DFT results

According to r2SCAN+rVV10, hexagonal CdS(0001)B/trigonal Li2CeP2(0001), coincidence cell 2 has an interfacial work of separation of 1.09 J/m^2, a smallest cross-interface atomic separation of 2.33 Å and an interface dipole (ID) of 1.31 eV. According to r2SCAN+rVV10, cubic GaSb(110)/cubic Li2Se(110) has an interfacial work of separation of 0.847 J/m^2, a smallest cross-interface atomic separation of 2.60 Å and an interface dipole (ID) of 1.12 eV. At the r²SCAN level, TiIr5Si in P4/mmm shows a formation energy from the elements of -0.6 eV per atom. According to r2SCAN+rVV10, face-centered cubic Ag(111)/cubic ZnS(111)B, coincidence cell 2 (remark: this method failed a lab check: work of separation) has an interfacial work of separation of 0.919 J/m^2. At the HSE06 with spin–orbit coupling level, the Ge–Ge0.21875Si0.78125 heterointerface (substrate: Si0.5Ge0.5(001)) shows a CBO (Ge0.21875Si0.78125 − Ge) of -0.496 eV, a VBO (Ge − Ge0.21875Si0.78125) of 0.685 eV, a computed Eg(Ge) of 0.681 eV and a computed Eg(Si0.78125Ge0.21875) of 0.870 eV. At the r2SCAN+rVV10 with HSE06 band edges level, P63/mmc AgCoO2(0001) on P63/mmc BN(0001) shows a VBO (AgCoO2 − BN) of 2.83 eV and a CBO (AgCoO2 − BN) of 0.113 eV. According to r2SCAN+rVV10 with HSE06 band edges, a monoclinic BiVO4(010)/orthorhombic K2S3(010) junction has a VBO (BiVO4 − K2S3) of -1.58 eV and a CBO (BiVO4 − K2S3) of -0.811 eV. According to r2SCAN+rVV10, Fm-3m Al(100) on F-43m GaSb(100), fit 2 has a smallest cross-interface atomic separation of 2.72 Å and an interface dipole (ID) of -0.711 eV. According to HSE06 with spin–orbit coupling, the Cd0.75Zn0.25Se–MgTe0.75Se0.25 heterointerface (substrate: GaSb(001)) has a CBO (MgTe0.75Se0.25 − Cd0.75Zn0.25Se) of 1.42 eV, a VBO (Cd0.75Zn0.25Se − MgTe0.75Se0.25) of -0.112 eV, a computed Eg(Zn0.25Cd0.75Se) of 1.45 eV and a computed Eg(MgSe0.25Te0.75) of 2.76 eV. At the HSE06 with spin–orbit coupling level, the Ga0.9375Al0.0625As–Al0.875In0.125P heterointerface (substrate: GaAs(001)) shows a CBO (Al0.875In0.125P − Ga0.9375Al0.0625As) of -0.240 eV, a VBO (Ga0.9375Al0.0625As − Al0.875In0.125P) of 0.815 eV, a computed Eg(Al0.0625Ga0.9375As) of 1.37 eV and a computed Eg(In0.125Al0.875P) of 1.95 eV. At the r2SCAN+rVV10 with HSE06 band edges level, Fm-3m CaF2(110) on P21/m ZrSe3(001) shows a VBO (CaF2 − ZrSe3) of -3.07 eV and a CBO (CaF2 − ZrSe3) of 5.47 eV. According to r2SCAN+rVV10, cubic NaF(100)/tetragonal BaTe3(100) has an interfacial work of separation of 0.137 J/m^2, a smallest cross-interface atomic separation of 3.14 Å and an interface dipole (ID) of -0.314 eV. At the r2SCAN+rVV10 level, P2/c YTaO4(001) on Cm ScAl3N4(010) [wurtzite (11-20)] shows an interfacial work of separation of 2.86 J/m^2, a smallest cross-interface atomic separation of 1.80 Å and an interface dipole (ID) of 1.82 eV. At the r2SCAN+rVV10 level, a CuZn(110)/Nb2C(0001) (anti-CdI2 structure) stack shows an interfacial work of separation of 3.94 J/m^2, an effective work of adhesion min(W_sep, 2γ_metal) of 3.23 J/m^2, an angle of contact of 0 degrees and an interface spacing of 2.24 Å. According to r2SCAN+rVV10, trigonal Ta2C(10-10)/B1 CdO(100) (remark: this method failed a lab check: work of separation) has an interfacial work of separation of 3.88 J/m^2. At the r2SCAN+rVV10 level, a Ta(110)/Ta2O5(111) (B-type pentoxide structure) stack shows an interface spacing of 1.31 Å. At the r2SCAN+rVV10 level, cubic ZrC(100)/cubic BaSe(100), coincidence cell 2 (remark: this method failed a lab check: work of separation) shows an interfacial work of separation of 0.584 J/m^2. According to r2SCAN+rVV10, NiCuAl3 in P3m1 (partner: Al(111), face: (1 0 1)) has an interfacial adhesion work W_adh with Al(111) at the r²SCAN+rVV10 level of 2.86 J/m^2. At the r2SCAN+rVV10 with HSE06 band edges level, I-42d CuGaS2(110) on C2221 Y3TaO7(100) shows a VBO (CuGaS2 − Y3TaO7) of 1.56 eV and a CBO (CuGaS2 − Y3TaO7) of -1.32 eV. At the r2SCAN+rVV10 level, the CrSbS4 bilayer (remark: this method failed a lab check: work of separation) shows a work of adhesion of 0.271 J/m^2. According to r2SCAN with hybrid band edges, amorphous Sr2Ta2O7 on 4H-SiC (remark: a learned potential made the glass; this method failed a lab check: barrier for electrons) has a CBO (Sr2Ta2O7 − 4H-SiC) of 0.415 eV. At the r2SCAN+rVV10 level, cubic NaBr(100)/tetragonal MgSiAs2(101), coincidence cell 2 shows an interfacial work of separation of 0.289 J/m^2, a smallest cross-interface atomic separation of 2.66 Å and an interface dipole (ID) of -1.07 eV. At the r2SCAN+rVV10 with HSE06 band edges level, a monoclinic ZrO2(11-1)/orthorhombic Ag2GeS3(100) junction shows a VBO (ZrO2 − Ag2GeS3) of -1.95 eV and a CBO (ZrO2 − Ag2GeS3) of 1.63 eV. At the r2SCAN+rVV10 with HSE06 band edges level, a SiO2(001) (P4_12_12)/polar orthorhombic ZrO2(110) junction, coincidence cell 2 shows a VBO (SiO2 − ZrO2) of 0.0736 eV and a CBO (SiO2 − ZrO2) of 2.13 eV. According to r2SCAN+rVV10, Fddd TiSi2(001) on I-42m Ag2BaGeS4(110) (remark: this method failed a lab check: work of separation) has an interfacial work of separation of 1.25 J/m^2. According to r2SCAN with HSE06 band edges, a LaSi2/ZnS(001) Schottky contact (remark: this method failed a lab check: a barrier's change between two contacts on one III–V crystal; this method failed a lab check: a barrier's change between two nitrides or other such compounds on Si or Ge) has an n-type barrier height of 0.676 eV and a p-type barrier height of 2.68 eV. At the r2SCAN+rVV10 level, cubic PbS(100)/orthorhombic PdSe2(001) shows an interfacial work of separation of 0.455 J/m^2, a smallest cross-interface atomic separation of 3.35 Å and an interface dipole (ID) of -0.414 eV. At the r2SCAN+rVV10 level, delafossite PtCoO2(0001)/rhombohedral Al2O3(01-12), coincidence cell 3 shows a smallest cross-interface atomic separation of 2.07 Å and an interface dipole (ID) of 0.269 eV. According to HSE06 with spin–orbit coupling, the Mg0.0625Zn0.9375Se–Al0.875In0.125P heterointerface (substrate: GaAs0.4375P0.5625(110)) (remark: this method failed a lab check: barrier for electrons) has a CBO (Al0.875In0.125P − Mg0.0625Zn0.9375Se) of -0.167 eV. According to r2SCAN+rVV10 with HSE06 band edges, a cubic LiI(100)/cubic RuSe2(100) junction has a VBO (LiI − RuSe2) of -1.44 eV and a CBO (LiI − RuSe2) of 2.30 eV. According to r2SCAN+rVV10, B1 KF(100)/tetragonal PbTiO3(210) has a smallest cross-interface atomic separation of 1.94 Å and an interface dipole (ID) of -2.36 eV. At the r2SCAN+rVV10 with HSE06 band edges level, a cubic MgS(100)/orthorhombic Bi2TeO6(010) junction shows a VBO (MgS − Bi2TeO6) of 0.691 eV and a CBO (MgS − Bi2TeO6) of 1.56 eV.